When ZrTi$_4$N$_2$ (space group R$\bar{3}$m) is calculated with r2SCAN meta-GGA, the average QTAIM atomic volume of Zr is 23.0 Å^3, the average QTAIM atomic volume of Ti is 12.8 Å^3 and the average QTAIM atomic volume of N is 11.6 Å^3. We ran r2SCAN meta-GGA on BaAlH4I (space group C2/m) and found that its average QTAIM atomic volume of Ba is 27.8 Å^3, its average QTAIM atomic volume of Al is 6.0 Å^3, its average QTAIM atomic volume of H is 13.5 Å^3 and its average QTAIM atomic volume of I is 52.6 Å^3. We ran r²SCAN+rVV10 on Ba14Sn3As12 (space group R3) and found that its average QTAIM atomic volume of Ba is 28.9 Å^3, its average QTAIM atomic volume of Sn is 28.0 Å^3 and its average QTAIM atomic volume of As is 40.5 Å^3. We ran r2SCAN meta-GGA on SmBi2O4I (space group P4/mmm) and found that its average QTAIM atomic volume of Sm is 14.8 Å^3, its average QTAIM atomic volume of Bi is 20.6 Å^3, its average QTAIM atomic volume of O is 13.7 Å^3 and its average QTAIM atomic volume of I is 40.7 Å^3. We ran r2SCAN meta-GGA on Zr$_2$Rh$_2$In (space group P4/mbm) and found that its average QTAIM atomic volume of Zr is 13.8 Å^3, its average QTAIM atomic volume of Rh is 21.7 Å^3 and its average QTAIM atomic volume of In is 22.3 Å^3. We ran r2SCAN meta-GGA on CaAsN (space group P2$_1$/m) and found that its average QTAIM atomic volume of Ca is 13.0 Å^3, its average QTAIM atomic volume of As is 24.3 Å^3 and its average QTAIM atomic volume of N is 17.8 Å^3. When Sr2Zr3O8 (space group C2/m) is calculated with r2SCAN meta-GGA, the average QTAIM atomic volume of Sr is 18.2 Å^3, the average QTAIM atomic volume of Zr is 10.3 Å^3 and the average QTAIM atomic volume of O is 16.6 Å^3. When Ge$_2$O$_3$ (space group R$\bar{3}$) is calculated with r²SCAN+rVV10, the average QTAIM atomic volume of Ge is 13.3 Å^3 and the average QTAIM atomic volume of O is 12.9 Å^3. When W$_2$FeIr$_9$ (space group P4/mmm) is calculated with r2SCAN meta-GGA, the average QTAIM atomic volume of W is 11.7 Å^3, the average QTAIM atomic volume of Fe is 9.4 Å^3 and the average QTAIM atomic volume of Ir is 15.4 Å^3. We ran r2SCAN meta-GGA on Sr8CuIn2 (space group C2/m) and found that its average QTAIM atomic volume of Sr is 28.7 Å^3, its average QTAIM atomic volume of Cu is 66.3 Å^3 and its average QTAIM atomic volume of In is 71.9 Å^3. We ran r2SCAN meta-GGA on Pd$_2$CuAl$_3$ (space group P$\bar{3}$m1) and found that its average QTAIM atomic volume of Pd is 22.9 Å^3, its average QTAIM atomic volume of Cu is 16.1 Å^3 and its average QTAIM atomic volume of Al is 6.9 Å^3. We ran r2SCAN meta-GGA on NbMoPt$_{14}$ (space group P4/mmm) and found that its average QTAIM atomic volume of Nb is 11.2 Å^3, its average QTAIM atomic volume of Mo is 11.9 Å^3 and its average QTAIM atomic volume of Pt is 15.9 Å^3.